Calculated properties

With GGA-PBEsol, we obtain for cubic BaTaO3 (Pm-3m, #221) ((111) biaxial strain, ε = -2%) an electronic density of states near the Fermi level (within about 0.2 eV) of 0.221 states/eV per atom, a total energy per atom referenced to zero strain of 10.99 meV atom⁻¹ and an average in-plane stress (σxx + σyy)/2 (tensile > 0) of -6.283 GPa. With GGA-PBEsol, we obtain for AuAg3In (R3m) (+1.5% biaxial strain in the (0001) plane) an electronic density of states near the Fermi level (within about 0.2 eV) of 0.294 states/eV per atom and an average in-plane stress (σxx + σyy)/2 (tensile > 0) of 2.168 GPa. Calculations on trigonal NbWS2Se2 (P3m1, #156) (+3% biaxial strain in (0001), no Poisson relaxation) with r²SCAN yield an electronic density of states near the Fermi level (within about 0.2 eV) of 0.480 states/eV per atom. Calculations on orthorhombic VPtNi (Pmmm, #47) with WC yield an electronic density of states near the Fermi level (within about 0.2 eV) of 0.801 states/eV per atom. Calculations on trigonal ZrMoCN (P3m1, #156) ([11-20], [1-100] shear strain component = +1.12%) with vdW-DF-cx yield an electronic density of states near the Fermi level (within about 0.2 eV) of 0.701 states/eV per atom, a mean Fermi speed of 3.197 10⁵ m/s, a total energy per atom referenced to zero strain of 0.686 meV atom⁻¹ and a shearing stress of 1.676 GPa. With GGA-PBEsol, we obtain for orthorhombic TiMo2 (Fmmm, #69) an electronic density of states near the Fermi level (within about 0.2 eV) of 1.019 states/eV per atom and a mean Fermi speed of 4.680 10⁵ m/s. Calculations on Ag4SrCS (P-6m2) (on the lattice of Na4SrCS) with GGA-PBEsol yield an electronic density of states near the Fermi level (within about 0.2 eV) of 0.361 states/eV per atom. Calculations on rhombohedral TaAl (R-3m, #166) with GGA-PBE yield an electronic density of states near the Fermi level (within about 0.2 eV) of 0.641 states/eV per atom, a GH of 38.44 GPa, a Hill Young's modulus EH of 106.3 GPa, an elastic constant C11 of 255.6 GPa, an elastic constant C12 of 133.3 GPa and an elastic constant C13 of 67.96 GPa. With LDA, we obtain for monoclinic In2Al2NAs3 (Pm, #6) (uniaxial strain ∥ [100]: +2.4%) an electronic density of states near the Fermi level (within about 0.2 eV) of 0.087 states/eV per atom, a total energy per atom referenced to zero strain of 2.233 meV atom⁻¹ and a tension-positive uniaxial stress of 1.513 GPa. With GGA-PBE, we obtain for bcc copper an electronic density of states near the Fermi level (within about 0.2 eV) of 0.317 states/eV per atom, a mean Fermi speed of 10.74 10⁵ m/s and an E − E_fcc of 30.39 meV atom⁻¹. With PW91, we obtain for tetragonal Rb2PdAgF6 (I4/mmm, #139) (uniaxial strain ∥ [001]: -3%) an electronic density of states near the Fermi level (within about 0.2 eV) of 0.396 states/eV per atom, a total energy per atom referenced to zero strain of 3.392 meV atom⁻¹ and a tension-positive uniaxial stress of -2.337 GPa. Calculations on orthorhombic RuCo7 (Amm2, #38) (uniaxial strain ∥ [010]: +1%) with GGA-PBE yield an electronic density of states near the Fermi level (within about 0.2 eV) of 1.089 states/eV per atom, a degree of spin polarisation around EF of -36.66 %, a largest atomic spin magnetic moment of 1.670 Bohr magnetons, a total energy per atom referenced to zero strain of 1.056 meV atom⁻¹ and a tension-positive uniaxial stress of 3.226 GPa. Calculations on trigonal SnReSe4 (P3m1, #156) (P = 1.5 GPa) with LDA yield an electronic density of states near the Fermi level (within about 0.2 eV) of 0.575 states/eV per atom, a degree of spin polarisation around EF of 34.88 % and a largest atomic spin magnetic moment of 0.647 Bohr magnetons. Calculations on cubic LuCu5 ((001) biaxial strain, ε = +1%) with GGA-PBEsol yield an electronic density of states near the Fermi level (within about 0.2 eV) of 0.538 states/eV per atom, a total energy per atom referenced to zero strain of 1.025 meV atom⁻¹ and an average in-plane stress (σxx + σyy)/2 (tensile > 0) of 1.450 GPa. With PBE+rVV10L, we obtain for hexagonal cobalt(II) selenide (CoSe) (P63/mmc, #194) (uniaxial strain ∥ [0001]: +0.5%) an electronic density of states near the Fermi level (within about 0.2 eV) of 0.924 states/eV per atom. With LDA, we obtain for rhombohedral Ge2Pb3C3Sn2 (R3m, #160) an electronic density of states near the Fermi level (within about 0.2 eV) of 0.240 states/eV per atom. Calculations on Ag3Al (Fm-3m) with AM05 yield an electronic density of states near the Fermi level (within about 0.2 eV) of 0.263 states/eV per atom and a mean Fermi speed of 13.44 10⁵ m/s. With PBE+SOC, we obtain for rhombohedral WSiC2 (R3m, #160) (uniaxial strain ∥ [0001]: +2.25%, transverse dimensions constant) an electronic density of states near the Fermi level (within about 0.2 eV) of 0.376 states/eV per atom and a mean Fermi speed of 3.370 10⁵ m/s. Calculations on LiAl2 (Fm-3m) (on the lattice of AuAl2) with r²SCAN yield an electronic density of states near the Fermi level (within about 0.2 eV) of 0.353 states/eV per atom and a mean Fermi speed of 11.63 10⁵ m/s. Calculations on ZrWSn2S4 (P-6m2) with rSCAN yield an electronic density of states near the Fermi level (within about 0.2 eV) of 0.298 states/eV per atom. With GGA-PBEsol, we obtain for monoclinic TiIrSi2 (P21/m, #11) ((001) biaxial strain, ε = -1%) an electronic density of states near the Fermi level (within about 0.2 eV) of 0.570 states/eV per atom, a total energy per atom referenced to zero strain of 2.369 meV atom⁻¹ and an average in-plane stress (σxx + σyy)/2 (tensile > 0) of -2.417 GPa. Calculations on trigonal Pt3In5Al (P3m1, #156) with GGA-PBE yield an electronic density of states near the Fermi level (within about 0.2 eV) of 0.372 states/eV per atom. Calculations on hexagonal Nb4P2O (P-6m2, #187) (P = 8 GPa) with rSCAN yield an electronic density of states near the Fermi level (within about 0.2 eV) of 0.436 states/eV per atom. Calculations on Mn2Sb2Te5 (P-3m1) (-0.75% uniaxial strain along [11-20]) with PBE+D3(BJ) yield an electronic density of states near the Fermi level (within about 0.2 eV) of 0.280 states/eV per atom, a degree of spin polarisation around EF of 10.46 %, a largest atomic spin magnetic moment of 4.110 Bohr magnetons, a total energy per atom referenced to zero strain of 0.290 meV atom⁻¹ and a tension-positive uniaxial stress of -0.372 GPa. With LDA, we obtain for hexagonal LiPt2Sn (P63/mmc, #194) ((0001) biaxial strain, ε = +0.75%) (remark: doubtful) an electronic density of states near the Fermi level (within about 0.2 eV) of 0.395 states/eV per atom. Calculations on δ-AuSn (P63/mmc) (at 2 GPa) with revTPSS yield an electronic density of states near the Fermi level (within about 0.2 eV) of 0.317 states/eV per atom and a mean Fermi speed of 11.36 10⁵ m/s. With LDA, we obtain for IrPt2NiAl4 (Pmm2) (on the lattice of IrCo2NiAl4) an electronic density of states near the Fermi level (within about 0.2 eV) of 0.336 states/eV per atom. With GGA-PBEsol, we obtain for rhombohedral HfTa2MoC4 (R3m, #160) (uniaxial strain ∥ [1-100]: -3%) an electronic density of states near the Fermi level (within about 0.2 eV) of 0.310 states/eV per atom, a total energy per atom referenced to zero strain of 15.89 meV atom⁻¹ and a tension-positive uniaxial stress of -15.40 GPa. Calculations on rhombohedral Mn2NiAuSb2 (R3m, #160) ((0001) biaxial strain, ε = +1%) with GGA-PBE yield an electronic density of states near the Fermi level (within about 0.2 eV) of 0.234 states/eV per atom, a degree of spin polarisation around EF of 54.36 %, a largest atomic spin magnetic moment of 4.056 Bohr magnetons, a total energy per atom referenced to zero strain of 1.636 meV atom⁻¹ and an average in-plane stress (σxx + σyy)/2 (tensile > 0) of 1.433 GPa. With PBE+D3(BJ), we obtain for eta2-AlCu (C2/m, #12) (initial space group C2/m) an electronic density of states near the Fermi level (within about 0.2 eV) of 0.197 states/eV per atom. With AM05, we obtain for hexagonal TaMoN2 (P-6m2, #187) (P = 6 GPa) an electronic density of states near the Fermi level (within about 0.2 eV) of 0.441 states/eV per atom and a mean Fermi speed of 4.942 10⁵ m/s. With GGA-PBE, we obtain for monoclinic ordered PtNiGe0.5Si1.5 (Pm, #6) (uniaxial strain ∥ [100]: -2%) an electronic density of states near the Fermi level (within about 0.2 eV) of 0.277 states/eV per atom, a total energy per atom referenced to zero strain of 3.781 meV atom⁻¹ and a tension-positive uniaxial stress of -4.147 GPa.